compound, space group, method, remark, me* [m₀]
RaGe2O5, "Cmce, No. 64", "HSE06 with spin-orbit coupling where it matters, over all directions", -, 0.31
Ag5SiO4, "Pnnm, No. 58", "r2SCAN, without spin-orbit coupling, over all directions", -, 0.63
NbPr3O7, "Cmcm, No. 63", "HSE06 with spin-orbit coupling where it matters, over all directions", without spin-orbit coupling, 2.67
GaZn2PN4, "I-4, No. 82", "HSE06 with spin-orbit coupling where it matters, over all directions", -, 0.32
ScBiTeO6, "P-31c, No. 163", r2SCAN+rVV10, -, 0.57
HfSiTe4, "Cmc2_1, No. 36", "r2SCAN, over all directions", -, 0.44
SnAg2Te2Se, "Cmc2_1, No. 36", "r2SCAN+rVV10, without spin-orbit coupling, over all directions", -, 0.07
C2N2 (cyanogen), "Pbca, No. 61", "r2SCAN+rVV10, without spin-orbit coupling, over all directions", -, 2.29
delafossite copper aluminum oxide, "R-3m, No. 166", r2SCAN+rVV10, -, 0.75
CaIrO3-type alumina, "Cmcm, No. 63", r2SCAN+rVV10, -, 0.38
SnMgBi2O6, "R3, No. 146", "r2SCAN, without spin-orbit coupling, over all directions", -, 0.76
AlTaO4 (aluminum tantalate), "C2/m, No. 12", "HSE06 with spin-orbit coupling where it matters, over all directions", -, 1.31
ordered In0.5Ga1.5O3, "Cm, No. 8", "r2SCAN, without spin-orbit coupling, over all directions", -, 0.26
cubic potassium aluminate, -, r2SCAN+rVV10, -, 0.45
AuSrO2, "C2/m, No. 12", "HSE06 with spin-orbit coupling where it matters, over all directions", -, 0.58
Ni5ZrO10B2, "Pnma, No. 62", "r2SCAN+U, over all directions", -, 8.19